Computed values

Q: What does DFT-HSE06 give for V3MnS8 (P6_3mc)?
A: The theoretical energy gap is 0.18 eV.

Task: estimate the DFT-r2SCAN result for Al2NiY6 (P-62m).
Answer: average imaginary part of the interband relative permittivity (800–2500 nm) 28

Q: What does DFT-HSE06 give for AlFrPo2 (C2/c)?
A: The theoretical Eg^dir is 2.22 eV, the theoretical Eg^SOC is 1.64 eV and the theoretical direct gap Eg,dir with spin-orbit coupling included is 1.64 eV.

Task: estimate the DFT-r2SCAN result for ordered Hf0.25Zr0.75P (Pm-3m).
Answer: lightness in the CIE L*a*b* color space 67, a* 2, b* value -4 and chroma C* 4